Calculated properties

HgKRbSb (space group P3̄m1, #164) by PET-OMAD-S (machine-learned potential) => volume per atom 36.3 Å³ per atom